With ωB97X-D3(BJ), we obtain for the gas-phase formation of Pt(SiCl3)Cl(CO)2 and HCl from PtCl2(CO)2 and SiHCl3 by silylation a Pt-Cl distance (reacting bond in the first reactant) of 2.28 Å, a Pt-Cl Mayer bond order (reacting bond in the first reactant) of 0.81, a Hirshfeld charge on the Pt in the first reactant of 0.33 e, a H-Si distance (reacting bond in the second reactant) of 1.47 Å and a H-Si Mayer bond order (reacting bond in the second reactant) of 0.94.